First-principles data

IrZrSi (space group Pnma) was studied in DFT (r2SCAN), where its Allen-Dynes logarithmic average frequency ωln calculated with the r2SCAN functional equals 16.8 meV, its intrinsic London penetration depth calculated with r²SCAN equals 88 nm, its clean-limit coherence length (r2SCAN) equals 53 nm, its Fermi-surface variation of the superconducting energy gap Δ calculated with r2SCAN equals 28 % and its λep⟨(ħω)²⟩ with the r²SCAN functional equals 330 meV².
Within DFT (r2SCAN), Ti4ZnGa5 (space group P4/m) is found to have an Allen-Dynes logarithmic average frequency ωln calculated with the r2SCAN functional of 21.1 meV and a λep⟨(ħω)²⟩ with the r²SCAN functional of 158 meV².
Within DFT (r2SCAN), Ti2AsTe2 (space group R-3m) is found to have an Allen-Dynes logarithmic average frequency ωln calculated with the r2SCAN functional of 18.7 meV and a λep⟨(ħω)²⟩ with the r²SCAN functional of 153 meV².
InMoZr2 (space group P4/mmm) was studied in DFT (r2SCAN), where its Allen-Dynes logarithmic average frequency ωln calculated with the r2SCAN functional equals 13.8 meV, its intrinsic London penetration depth calculated with r²SCAN equals 63 nm, its clean-limit coherence length (r2SCAN) equals 318 nm, its Fermi-surface variation of the superconducting energy gap Δ calculated with r2SCAN equals 103 % and its λep⟨(ħω)²⟩ with the r²SCAN functional equals 136 meV².
SnNiNd (space group Pnma) was studied in DFT (r2SCAN), where its Allen-Dynes logarithmic average frequency ωln calculated with the r2SCAN functional equals 11.2 meV, its intrinsic London penetration depth calculated with r²SCAN equals 86 nm, its clean-limit coherence length (r2SCAN) equals 226 nm, its Fermi-surface variation of the superconducting energy gap Δ calculated with r2SCAN equals 29 % and its λep⟨(ħω)²⟩ with the r²SCAN functional equals 91 meV².
Ga4Ti2Zr (space group I4/mmm) was studied in DFT (r2SCAN), where its Allen-Dynes logarithmic average frequency ωln calculated with the r2SCAN functional equals 15.9 meV, its intrinsic London penetration depth calculated with r²SCAN equals 60 nm, its clean-limit coherence length (r2SCAN) equals 677 nm and its λep⟨(ħω)²⟩ with the r²SCAN functional equals 180 meV².
Within DFT (r2SCAN), MAX-phase V2GeC is found to have an Allen-Dynes logarithmic average frequency ωln calculated with the r2SCAN functional of 31.8 meV, an intrinsic London penetration depth calculated with r²SCAN of 58 nm, a clean-limit coherence length (r2SCAN) of 160 nm, a Fermi-surface variation of the superconducting energy gap Δ calculated with r2SCAN of 81 % and a λep⟨(ħω)²⟩ with the r²SCAN functional of 942 meV².